Simulation summary

Compound; Symmetry; Functional; Remark; Result
Sr2SnTiO6; I4/m; rigid-ion Morse (force field); doubtful; atomic volume 12.7 Å³/atom
B2 LiAu; -; PBEsol; -; "average DOS within approximately ±0.2 eV of the Fermi level 0.255 states/eV per atom; average electron speed at the Fermi level 10.78 10⁵ m/s; single-crystal elastic constant C11 63.13 GPa; single-crystal elastic constant C12 73.21 GPa; single-crystal elastic constant C44 48.02 GPa"
rhombohedral GeSi3C4; No. 160; PBEsol; -; "cell parameter a 2.935 Å; unit-cell edge length c 35.09 Å; density 3.899 g/cm3; avg. NN distance rNN 1.833 Å"
hexagonal Ge3C; No. 186; RPBE; -; average DOS within approximately ±0.2 eV of the Fermi level 0.170 states/eV per atom